Computed values

Formula & Space group & Theory & Result \\
\hline
Zn2Ga5Al5 & C2/m & DFT-r2SCAN & orbital-resolved DOS at E$_F$ for Zn 3d (eV⁻¹ per Zn atom) 0.013; orbital-resolved DOS at E$_F$ for Ga 4s (eV⁻¹ per Ga atom) 0.10; orbital-resolved DOS at E$_F$ for Ga 4p (eV⁻¹ per Ga atom) 0.27; orbital-resolved DOS at E$_F$ for Al 3p (eV⁻¹ per Al atom) 0.27 \\
Ca$_5$Ag$_4$Ga & P4/mmm & DFT-r2SCAN & bare intraband plasma frequency ħω_p 5.47 eV; minimum unscreened ħω_p over polarizations 4.59 eV; ħω of the lowest plasmon 10.42 eV; −ε$_1$/ε$_2$ at 633 nm 1.1; solar absorptance of an opaque sample 29 %; visible transmittance T$_{vis}$ at a film thickness of 10 nm 50 % \\
CoIrGa$_2$ & P4/mmm & DFT-r2SCAN & net spin moment 0.00 μB/atom \\
Y$_4$RuBi & C2/c & DFT-r2SCAN & computed band gap E$_g$ 0.00 eV \\
CaInIrO$_6$ & P$\bar{3}$1c & DFT-r2SCAN & ħω_p 1.39 eV; rms Fermi velocity ⟨v_F²⟩^(1/2) 1.64 ×10⁵ m/s; λ × ρ$_0$ 45.1 ×10⁻¹⁶ Ω m²; plasma frequency along the direction where it is lowest 1.12 eV; largest principal plasma frequency 1.50 eV; resistivity × MFP along the best axis 40.8 ×10⁻¹⁶ Ω m² \\
PbCrNbO$_6$ & P$\bar{3}$1c & DFT-HSE06 & computed band gap E$_g$ 1.99 eV \\
K$_2$MnCrCl$_6$ & I4/m & r2SCAN+U+rVV10 & mean local plus induced spin moment per Mn atom 5 Bohr magnetons; mean local plus induced spin moment per Cr atom 4 Bohr magnetons \\
Y2NiTe & R3m & r2SCAN+rVV10 & dip position in the reflection spectrum 520 nm; dip reflectance 33 % \\